Calculated properties

rev-vdW-DF2 gives Rh on the Pt site (Rh$_\text{Pt}$) (site 1 of 2) in TiSnPt$_2$S$_8$ (P2/m, #10) (site fraction 1/4) a substitution energy of 0.28 eV.